- CdMg2Se3 [Cc], (010) facet, 6.3 Å film: HSE06 hybrid DFT theoretical band gap 3.16 eV
- Hg2MgTe3 [Imm2]: HSE06 hybrid DFT theoretical band gap 0.94 eV
- Zr3GaO [Cmcm], (100) surface, 5.2 Å film: HSE06 hybrid DFT theoretical band gap 0.00 eV
- SnTe2 (tin ditelluride) [P-3m1], (0001) facet, 11.3 Å film: optPBE-vdW theoretical band gap 0.00 eV
- NiCu3, (001) film, about 13 Å thick ({10-10} on the underlying hexagonal axes), with Ag for the outermost Cu: HSEsol theoretical band gap 0.00 eV
- ZnIr4Fe, film, in (110) orientation,, about 8 Å thick, with Mn for the outermost Fe: HSE06 hybrid DFT theoretical band gap 0.00 eV
- LaYO2, (11-20) film, about 13 Å thick (on the ordered crystal's own axes), with Sc for the outermost La: HSE06 hybrid DFT theoretical band gap 0.00 eV
- alpha-cristobalite SiO2 [P41212], (101) surface, 4.1 Å film: r2SCAN meta-GGA theoretical band gap 6.41 eV [experiment: bulk SiO2 (phase not stated): band gap = 9.0 eV (300 K)]
- SnOsNbLi [F-43m], (110) facet, 13.4 Å film: HISS theoretical band gap 0.00 eV
- LuHCl [R-3m]: r2SCAN+rVV10+SOC theoretical band gap 0.00 eV
- YScN2 [I41/amd], (110) surface, 9.9 Å film: HSE06 hybrid DFT theoretical band gap 1.70 eV
- ScSbS3 [P2_1/m]: OFR2 theoretical band gap 0.79 eV